First-principles data

r2SCAN+U predicts that LiMn3O2(BO3) (Ama2) has a D_calc of 3.61 g cm⁻³ and an energy above the convex hull of competing phases of 65 meV/atom.
r²SCAN gives BaNi2F6 (Fm-3m) a D_calc of 4.84 g cm⁻³, an energy above the convex hull of competing phases of 27 meV/atom and a cohesion energy of 4.74 eV atom⁻¹.